compound & system & theory & remark & energy of reactive adsorption from the gas phase, negative for exothermic adsorption [eV] \\
\hline
PCl3 adsorbed on Si(100)-(2×1), with one H on each dimer atom & coverage 0.85 per nm², reacted: split into PCl2 (on Si) and Cl (on Si), 1 P-Cl bond opened & ωB97M-V//r2SCAN+rVV10 & not checked against measurements; other products may be lower & -1.17 \\
atomic H adsorbed on amorphous SiO2 with 2.1 OSiMe3 and 2.1 OH per nm² & coverage 0.69 per nm², reacted: CH4 (with CH3 from the surface, unbound) & RPBE-D3//r2SCAN+rVV10 & not checked against measurements; one small patch, and a learned potential made the glass; the surface is metastable, as it has a lower form; other products may be lower & -0.98 \\